Simulation summary

According to PBEsol, the He_{i} defect in gallium(III) arsenide (GaAs) (at the lowest point of the migration energy curve) (remark: the same calculation in r2SCAN missed its lab check) has a relaxation volume of the defect with charge 0 of 4.1 Å3.
According to HSE06 on r2SCAN geometries, a Ga atom (bonded to 4 O at 1.84 to 1.91 Å) (the lower in coupling of 2 such) in amorphous 1:2:1 indium-gallium-zinc oxide (pristine, quenched model 6) (remark: such values missed their lab check; a learned potential made the glass) has a ⁷¹Ga quadrupole coupling constant (C_Q) of 24.9 MHz.
At the HSE06 level, Al on Hf's site next to Ti on Hf's site in HfZrO4 (space group Pc) (polar orthorhombic phase, Hf and Zr in alternate (001) planes, charge -2, spin 1/2, about C1 symmetry, nucleus: Zr with 7 O at 2.05 to 2.24 Å, 3.39 Å from the atom with the most spin) shows a spin-up minus spin-down electron count in the atom's Voronoi cell of 0.003 electrons, a s-projected spin magnetization within the atom's PAW sphere of 0.001 electrons and a d contribution to the site's PAW-sphere spin magnetisation of 0.002 electrons.
According to DD-r2SCAN, the Hf_{Al}–N_{i} complex in aluminum nitride (AlN) (most stable geometry for each charge state) (remark: not checked against measurements) has a relaxation volume of the defect with charge 0 of 16.9 Å3, a slope of the defect formation energy versus biaxial strain in the (001) plane (tensile positive) for charge state 0 of -525 meV/%, a dE_f/dε for uniaxial stress ∥ [100] (ε > 0 in tension, q = 0, min. over orientations) of -193 meV/% and a maximum ∂E_form/∂ε over orientations, uniaxial tension along [100] with lateral relaxation, charge state 0 of -184 meV/%.
At the B3LYP-D4/C-PCM with no outer waters level, aqueous [Te(H2PO4)(OH)3] (seesaw, singlet, ligand bound by 1 phosphoryl O, protonated at phosphoryl O ×2; ligand, in any protonation state: phosphate) shows a bond length r(O-H) at the H bearing the most positive charge of 0.976 Å, a zero-point energy of 209.4 kJ/mol and a CN(Te) of 4.
According to PBEsol on rescaled r2SCAN geometries, a freestanding 0.21 nm (110) film of OsAl (space group Pm-3m) (1-atomic-layer slab) (remark: not checked against measurements; the relaxation wasn't fully converged) has an energy per atom relative to the bulk crystal at 0 K of 2.167 eV atom⁻¹ and an energy relative to bulk, normalised to the nominal surface area (T = 0 K) of 2.74 J/m2.
According to transition-state theory on ωB97M-V//r2SCAN+rVV10, the ligand transfer F* + SiFCl3 → Cl* + SiF2Cl2, which hands Cl to a top La atom (originally bonded to 9 F) on LaF3(0001) (1.33 nm² cell) (remark: r2SCAN+rVV10 missed its lab check on barriers; a lower path may exist; other bonds change too) has a log10 of the rate of passing over the activation barrier in s⁻¹ per available site, gas reactant at 1 Torr, 150 °C of 4.0, a log10 of the rate of passing over the activation barrier in s⁻¹ per available site, gas reactant at 1 Torr, 250 °C of 3.3, a log10 of the rate of passing over the activation barrier in s⁻¹ per available site, gas reactant at 1 Torr, 350 °C of 2.9, a log10 k (k in s⁻¹) at 150 °C, starting from the adsorbed state of 7.5, a log10 k (k in s⁻¹) at 250 °C, starting from the adsorbed state of 8.5 and a log10 k (k in s⁻¹) at 350 °C, starting from the adsorbed state of 9.1.
At the r2SCAN level, an O atom (bonded to 2 In, 1 Ga and 1 Zn; to 2 In and 1 Ga without the defect; 2.66 Å from the defect) at interstitial H (charge -1; as H on metal; nearest metals In at 1.8 Å, In at 3.0 Å, Ga at 3.1 Å, Ga at 3.2 Å and Ga at 3.2 Å) in amorphous 1:4:1 indium-gallium-zinc oxide (remark: such values missed their lab check; a learned potential made the glass; usually not the lowest form at this charge; includes a lasting rearrangement of the glass) shows a ¹⁷O quadrupole coupling constant (C_Q) of -2.40 MHz and an electric-field-gradient (EFG) asymmetry η of 0.88.
According to PBEsol at r2SCAN's lattice, the P_{N}–F_{i} complex in gallium(III) nitride (GaN) (charge state +1, Cs symmetry) has a F-P bond distance at the defect site of 1.691 Å.
At the G0W0@ωB97X-D3(BJ)//ωB97X-D3(BJ) level, gaseous CrCp(CO)2(NO) (name: dicarbonyl(cyclopentadienyl)(nitrosyl)chromium) (remark: not checked against measurements) shows an ionization energy of occupied level 1, counted from the highest, degenerate levels grouped of 7.6 eV, an ionization energy of occupied level 2, counted from the highest, degenerate levels grouped of 8.3 eV, an ionization energy of occupied level 3, counted from the highest, degenerate levels grouped of 8.4 eV, an ionization energy of occupied level 4, counted from the highest, degenerate levels grouped of 9.8 eV, an ionization energy of occupied level 5, counted from the highest, degenerate levels grouped of 13.5 eV and an ionization energy of occupied level 6, counted from the highest, degenerate levels grouped of 14.1 eV.
At the HSE06 level, the C_{Al}–Cl_{O} complex in α-aluminum oxide (most stable geometry for each charge state) (remark: the supercell may bias an open shell's anisotropy; not checked against measurements) shows a (+1/0) charge transition level above the VBM at -1.5% hydrostatic volume change of 4.736 eV, a (+1/0) charge transition level above the VBM at +1.5% hydrostatic volume change of 4.675 eV, a Fermi level above E_V at which the stable charge state changes between +1 and 0, with -2% biaxial strain in the (001) plane of 4.658 eV, a Fermi level above E_V at which the stable charge state changes between +1 and 0, with +2% biaxial strain in the (001) plane of 4.492 eV, a (+1/0) charge transition level above the VBM at -1% strain under uniaxial stress along [100], most favorable defect orientation of 4.708 eV and a (+1/0) charge transition level above the VBM at +1% strain under uniaxial stress along [100], most favorable defect orientation of 4.669 eV.
At the HSE06 on r2SCAN geometries level, an O atom (bonded to 2 Ga and 1 Zn; 2.95 Å from the defect) at an O vacancy holding one H (charge -1; as H on metal; the missing O was bonded to 3 Ga; nearest metals Ga at 1.6 Å, Ga at 1.7 Å, Ga at 2.2 Å, Zn at 3.3 Å and Ga at 3.5 Å) in a-Ga-Zn-O (cation ratio Ga:Zn = 2:1) (remark: such values missed their lab check; a learned potential made the glass; metals trap two of the electrons; the sign means little, as η is near 1) shows a ¹⁷O quadrupole coupling constant (C_Q) of 5.76 MHz.
At the RPBE level, the Σ17 (410)[001] symmetric tilt grain boundary in fcc Cu (54-site bicrystal supercell, smallest width 3.6 Å, 12 Å between boundaries, stretched along the boundary normal at 0 K with lateral dimensions fixed, 450 eV energy cutoff) (remark: not checked against measurements; usually a few % past an instability) shows a maximum normal stress in a first-principles tensile test of 11.3 GPa.
According to LC-ωPBE-D3(BJ)/SMD//B3LYP-D4, Si–Cl bond cleavage by F⁻ in Si(SiH3)3–Cl (a cluster model of halogen-etched silicon) in aqueous solution (4 added explicit waters, c(etchant) = 1 mol/L, along the associative path) (remark: this method missed its lab check; rough, as its top isn't a saddle) has a largest free energy barrier at 25 °C measured from the reactants or any preceding minimum of 31.2 kJ/mol and a log10(k_Eyring/s⁻¹) per bond at 25 °C with 1 mol/L etchant of 7.3.
At the RPBE//r2SCAN+rVV10 level, the reaction H(g) + F* → HF(g) (abstraction by a radical) at a surface C atom on otherwise H-covered diamond(001)-2×1 (a neighbouring C bears H, 1.01 nm² cell) (remark: not checked against measurements) shows an energy of adsorption before reaction, with negative values for bound states of 0.07 eV, a ΔE_rxn from the separated reactants to the separated products of -0.97 eV, a reaction energy to the adsorbed product state, referenced to the separated reactants, before desorption of -1.25 eV and a desorption energy of the gaseous product of 0.28 eV.
At the r2SCAN level, the recoil ejection of Ni from the surface of bare NiAl(110) surface (Ni launched straight out along the surface normal, 4×Ni-Ni + 6×Ni-Al bonds, 0.17 Å under the highest atom, A = 0.92 nm², T = 0 K) shows a mean Ni-Ni bond length between it and the surface before the kick of 2.83 Å, an average Ni-Al bond length to the surface before the kick of 2.45 Å, a Bader effective charge of the struck nickel atom before momentum transfer of -1.71 e, an average Bader charge on the bonded Al neighbours prior to recoil of 1.60 e and an average Bader charge on the bonded Ni neighbours prior to recoil of -1.70 e.
According to DD-r2SCAN, the Zn_{Si} defect in 3C-silicon carbide (space group F-43m) (total magnetic moment 1 μB for q = -1 and 0 μB for q = -2) (remark: such values missed their lab check) has a vertical optical emission energy, conduction band to defect, charge -1 before capture of 0.67 eV, a vertical optical ionization energy, electron to the conduction band, initial charge state -2 of 1.47 eV, a vertical luminescence energy for valence-band hole capture, initial defect charge -2 of 1.14 eV and a vertical photoionisation energy for hole release from charge state -1 of 1.93 eV.
According to harmonic transition-state theory on rev-vdW-DF2, chlorine loss from adsorbed SiClI2 (SiClI2* → SiI2* + Cl*) on the Ni/Si-terminated NiSi(010) slab with bulk axes b < a < c (remark: this method missed its lab check on barriers) has a log₁₀ of the forward rate constant k_f (s⁻¹) at 200 °C of 8.6, a log₁₀ of the forward rate constant k_f (s⁻¹) at 300 °C of 9.3, a log₁₀ of the forward rate constant k_f (s⁻¹) at 400 °C of 9.8 and a log10 k_b (s⁻¹ per site, unit coverages) at 300 °C of 2.1.
At the r2SCAN molecular dynamics level, the recoil ejection of AlF from the surface of initially clean Al(110) with 13.3 F atoms added per nm² (single trajectory, E_recoil = 12.36 eV, whole-group kick of AlF (shared ligands counted) outward along the normal, 1 Al-Al + 5 Al-F + 1 F-Al anchoring bonds, Al depth 2.37 Å below the highest atom, 0.90 nm² cell at 0 K) shows a Δz(AlF, t = 7.68 fs) of 0.53 Å, a Δz(AlF, t = 16.6 fs) of 1.06 Å, a Δz(AlF, t = 27.33 fs) of 1.57 Å, a Δz(AlF, t = 39.33 fs) of 2.02 Å, a Δz(AlF, t = 55.7 fs) of 2.51 Å and a Δz(AlF, t = 76.85 fs) of 3.04 Å.
According to ωB97X-D3(BJ), the product complex of the gas-phase ligand exchange In(C2H5)(CH3)2 + Zn(C2H5)2 → In(C2H5)2(CH3) + Zn(C2H5)(CH3) (singlet) has a Zn–C distance (bond formed in the reaction) of 1.99 Å and a Mayer bond order of the new Zn–C bond made by the reaction of 0.99.
According to DD-PBE0 on HSE06 geometries, the Y_{Zr}–Vac_{O} complex in m-zirconium dioxide (charge 0, spin 1/2, on the O site with 3 Zr at a mean 2.09 Å, about C1 symmetry, nucleus: Zr with 7 O at 2.06 to 2.27 Å, 3.4 Å from the atom with the most spin) (remark: hardly checked against measurements for such a metal; much of the isotropic part may be the PAW potential's error; the isotropic part is numerically unsure by about 3 MHz; the orbital term is left out, and may be large; the isotropic part lacks core polarization) has an isotropic component of the ⁹¹Zr hyperfine tensor of -8.36 MHz.
At the PBEsol on r2SCAN geometries level, Ir diffusing by the vacancy mechanism in hafnium diboride (HfB2) (space group P6/mmm) (replacing hafnium, with a hafnium-site vacancy as its partner) (remark: not checked against measurements; activation energies built on it missed their lab check) shows an activation energy for migration within the (001) plane of 5.30 eV, an upper limit on the migration energy for diffusion in all three dimensions of 8.63 eV and a maximum saddle-point energy of the dopant-moving jumps, with the lowest dopant–vacancy pair as zero of 2.95 eV.
According to rev-vdW-DF2, CH2C(C)CH adsorbed on the Al/Ru-terminated RuAl(110) surface (remark: this method missed its lab check) has an energy of formation from CH4(g) and H2(g) of 4.61 eV.
According to r2SCAN, a freestanding 0.66 nm (001) film of Al3Hf (space group I4/mmm) (D0₂₂ structure, 3 atomic layers, Al-terminated on both faces, 300 K, current along [010]) (remark: not checked against measurements) has a ballistic conductance per unit width for a Fermi level shift of -0.2 eV of 3.49 G₀/nm, a ballistic conductance per unit width for a Fermi level shift of -0.1 eV of 3.80 G₀/nm, a ballistic conductance per unit width for a Fermi level shift of +0.1 eV of 6.11 G₀/nm and a ballistic conductance per unit width for a Fermi level shift of +0.2 eV of 6.23 G₀/nm.
At the r2SCAN+rVV10 level, the reaction NH3(g) → N(surface) + 3/2 H2(g) on N-covered Mo(211) at a coverage of 1.0 N atoms/nm², starting from the clean surface (cell area 0.97 nm²) (remark: this method missed its lab check; r2SCAN+rVV10's magnetism here may be an artefact) shows a coverage-averaged reaction energy, 0 → this coverage of -0.54 eV.
According to r2SCAN, an O atom (bonded to 1 In and 2 Ga; to 2 In and 1 Ga without the defect; 3.95 Å from the defect) at an O vacancy (charge 0; the missing O was bonded to 4 In; nearest metals In at 1.7 Å, In at 1.9 Å, In at 2.3 Å, In at 2.4 Å and Ga at 3.5 Å) in amorphous In-Ga oxide (In:Ga = 2:1) (remark: not checked against measurements; a learned potential made the glass; it may ionize in a larger cell; with the core hole its sign may differ) has an O 1s BE shift (initial state only) vs. mean O BE of the defect-free film of -0.26 eV and an initial-state O 1s core-level shift (CLS) from the same atom's binding energy in the pristine structure of 0.01 eV.
According to PBEsol on HSE06 geometries, the N_{O}–Li_{i} complex in zinc(II) oxide (ZnO) (charge +1, spin 1/2, about Cs symmetry, nucleus: O with 4 Zn at 1.93 to 2.00 Å, 3.14 Å from the atom with the most spin) has an isotropic ¹⁷O HFCC of -10.3 MHz, an anisotropic ¹⁷O hyperfine coupling constant b (A∥ = a + 2b) of -10.1 MHz, a ¹⁷O quadrupole coupling constant of 0.51 MHz and a spin-up minus spin-down electron count in the atom's Voronoi cell of 0.061 electrons.
At the r2SCAN+rVV10 level, SiMe3Cl adsorbed on α-cristobalite SiO2(101) with 4.9 OCH3 per nm² (non-dissociative adsorption, θ = 0.61 nm⁻²) (remark: distant slab atoms move, so it may depend on the cell's size) shows a q_ads (Bader, net) of 0.01 e and an adsorption-induced vacuum level shift of 0.27 eV.
At the HSE06-D3(BJ)//r2SCAN+rVV10 with a ωB97M-V cluster correction level, the etch step (*Si)(*SiH)2SiH + F2(g) → (*Si)(*SiH)2SiF + HF(g) (F2 replacing H) on Si(110) surface with each topmost Si atom bonded to one H atom (in-plane cell area of 1.25 nm²) (remark: r2SCAN+rVV10 missed its lab check on barriers; a lower path may exist; for an etchant aimed at that atom, though a free one may go elsewhere; no saddle was found; the molecule's second half may instead land elsewhere or escape) shows an effective activation energy E_a,eff (largest rise from any state to any subsequent state, desorption included) of 0.10 eV.
At the r2SCAN level, an O atom (bonded to 2 Ga and 1 Zn; 3.25 Å from the defect) at an O vacancy with one H 3.7 Å away (charge -1; as H on metal; the missing O was bonded to 1 In, 1 Ga and 2 Zn; the metals nearest to the vacant site are Ga at 1.2 Å, Ga at 1.7 Å, Ga at 2.8 Å, Zn at 3.0 Å and In at 3.3 Å) in a-InGaZnO4 obtained at a quenching rate of 3 K ps⁻¹ (remark: not checked against measurements; a learned potential made the glass; it may ionize in a larger cell; metals trap two of the electrons, and in HSE06 such forms are almost never as stable as charge +1; without the cell's charged background, about 0.2 eV higher per unit of positive charge; with the core hole its sign may differ) shows an O 1s BE shift (initial state only) vs. mean O BE of the defect-free film of -0.42 eV and an initial-state O 1s core-level shift (CLS) from the same atom's binding energy in the pristine structure of -0.45 eV.
At the optB88-vdW//rev-vdW-DF2 level, AlH(CH3)2* ⟶ AlH(CH3)* + CH3* on Al/Sc-terminated Al3Sc(111) with an Cl areal density of 8.6 atoms per nm² (A = 1.16 nm²) (remark: this method puts whole depositions too far uphill; an adsorbed state may be short-lived) shows a reaction energy with each species adsorbed separately of -0.01 eV.
At the RPBE on r2SCAN geometries level, Ti diffusing by the vacancy mechanism in nickel disilicide (NiSi2) (space group Fm-3m) (replacing nickel, with a nickel-site vacancy as its partner) (remark: not checked against measurements) shows a vacancy–solute binding energy, positive for attraction of 0.67 eV.